Simulation summary

r2SCAN shifted to the HSE06 gap + SOC predicts that Tl2PbSiTe4 in I-42m has a RI (long-wavelength limit) of 3.64, an ε_inf of 13.3, a real refractive index (589 nm) of 4.21, an optical birefringence (λ → ∞) of 0.398, a birefringence at 589 nm of 0.674 and a photon energy at which the direct absorption coefficient reaches 1 μm⁻¹ of 0.88 eV.